hydrogen-terminated germanium (111) with one Ge-H bond per top-layer atom, etch step (*Ge)3GeH + HCl(g) → (*Ge)3GeCl + H2(g) (HCl replacing H), supercell cross-section 1.25 nm² by rev-vdW-DF2//r2SCAN+rVV10 (remark: not checked against measurements) => initial-state adsorption energy E_ad (negative for binding) -0.15 eV, ΔE (separated reactants → separated products) -0.78 eV, energy of the adsorbed products relative to the separated reactants -0.82 eV, desorption energy of the gas-phase product 0.04 eV
α-cristobalite SiO₂(101) terminated by 4.9 non-geminal single silanol groups per nm², reaction O-H* + HfBr4 → O-HfBr3* + HBr (first ligand exchange), periodic surface cell, 1.63 nm² by rev-vdW-DF2//r2SCAN+rVV10 (remark: not checked against measurements) => pre-reaction adsorption energy, negative when bound -0.83 eV, ΔE_rxn from the separated reactants to the separated products -0.41 eV, reaction energy at the most stable site found, from separated reactants to separated products -0.49 eV, reaction energy ΔE, separated reactants → adsorbed products (before desorption) -0.64 eV, desorption energy of the gaseous product 0.24 eV
bare silicon (001) wafer surface, 2×1 reconstructed, reaction GeH4(g) → GeH3* + H* (dissociative adsorption) at facing atoms of two dimer rows (bare Si and bare Si), periodic surface cell, 2.36 nm² by rev-vdW-DF2//r2SCAN+rVV10 (remark: not checked against measurements) => pre-reaction adsorption energy, negative when bound -0.42 eV
amorphous HfO₂ at zero adsorbate coverage, etch step *HfCl + *O + HCl(g) → *HfCl-Cl + *O-H (HCl splitting its H-Cl bond; once the site has reacted with 1 HCl), 1.19 nm^2 surface supercell by ωB97M-V//r2SCAN+rVV10 (remark: not checked against measurements; one patch of a glass that a learned potential made) => binding energy of the reactant on the surface before reaction (negative if bound) -0.59 eV
4H-SiC(0001̄) with H on all other sites, reaction C2H4(g) → C2H4* (addition to dangling bonds; one C atom bonds to the bare site) at a bare C atom, H adsorbed on a neighbouring C atom, 0.98 nm² slab cell by ωB97M-V//r2SCAN+rVV10 with a CCSD(T) cluster correction (remark: not checked against measurements) => pre-reaction adsorption energy, negative when bound -0.22 eV, energy of the product relative to the separated reactants -0.91 eV
(100)-oriented Si₀.₅Ge₀.₅ with a 2×1 surface whose dimer atoms each carry one H, etch step (*Si)2Si(OH)2 + H2O(g) → (*Si)Si(OH)3 + *SiH (H2O breaking the Si-Si back bond; once the site has reacted with 1 H2O), reactant geometry at Si: r(Si–O) = 1.64, 1.65 Å and r(Si–Si) = 2.36, 2.36 Å, scissile bond 2.36 Å, A_cell = 1.22 nm² by r2SCAN+rVV10 (remark: not checked against measurements; one random arrangement of the alloy) => initial-state adsorption energy E_ad (negative for binding) -0.53 eV, E(product) − E(separated reactants) -0.94 eV
bare TiO₂-terminated tetragonal SrTiO₃(001), etch step NF3(g) → F (on 1 Ti) + NF2 (on 1 Ti), where the NF2 is held only through its F, with no bond from its N to the surface (NF3 breaking its N-F bond), 1.21 nm^2 surface supercell by rev-vdW-DF2//r2SCAN+rVV10 (remark: not checked against measurements) => binding energy of the reactant on the surface before reaction (negative if bound) -0.34 eV
β-Si₃N₄(0001) substrate with reactive-site densities of 6.0 NH₂/nm² and 6.0 NH/nm², reaction N-Hf(NH2)(NEtMe)2* + NH3 → N-Hf(NH2)2(NEtMe)* + HNEtMe (co-reactant's ligand exchange; following N-H* + Hf(NEtMe)4 → N-Hf(NEtMe)3* + HNEtMe and then N-Hf(NEtMe)3* + NH3 → N-Hf(NH2)(NEtMe)2* + HNEtMe; the grafted Hf is bonded to one NH and one NH2 of the surface), periodic surface cell, 1.50 nm² by HSE06-D3(BJ)//r2SCAN+rVV10 (remark: not checked against measurements) => pre-reaction adsorption energy, negative when bound -0.60 eV, ΔE_rxn from the separated reactants to the separated products 0.36 eV, reaction energy at the most stable site found, from separated reactants to separated products 0.22 eV, reaction energy ΔE, separated reactants → adsorbed products (before desorption) -0.13 eV, desorption energy of the gaseous product 0.49 eV